When CsRb2Br3 (P-3m1) (on the lattice of CsRb2Cl3) is calculated with hybrid DFT (HSE06), the lowest zone-center optical phonon frequency (negative if imaginary) is 52.05 cm-1.
We ran PET-MAD-S 1.6 (machine-learned potential) on Sc3Tl2InTe6 (C2/m) and found that its lowest zone-center optical phonon frequency (negative if imaginary) is 32.93 cm-1.
When Ba2Mg2As2O (I4/mmm) is calculated with SOGGA, the lowest zone-center optical phonon frequency (negative if imaginary) is 69.85 cm-1.
We ran MACE-MPA-0 (machine-learned potential) on SrSe4 (Cmmm) and found that its lowest zone-center optical phonon frequency (negative if imaginary) is -28.17 cm-1.
When Co3MoN4 (Pmn2_1) is calculated with PET-OMat-S (machine-learned potential), the lowest zone-center optical phonon frequency (negative if imaginary) is -78.35 cm-1.
When Se2Cl (C2/m) is calculated with PET-MAD-S 1.6+D3(BJ) (machine-learned potential), the lowest zone-center optical phonon frequency (negative if imaginary) is 41.76 cm-1.
We ran DFT (r2SCAN) on ordered Mg0.2Cd0.8Te (I-4m2) and found that its lowest zone-center optical phonon frequency (negative if imaginary) is 29.92 cm-1, its average electronic part of the relative permittivity is 6.877 and its long-wavelength index of refraction (isotropic average) is 2.623.
We ran PET-OMAD-S+D3(BJ) (machine-learned potential) on LiICl2 (P6_3/mmc) and found that its lowest zone-center optical phonon frequency (negative if imaginary) is 13.51 cm-1.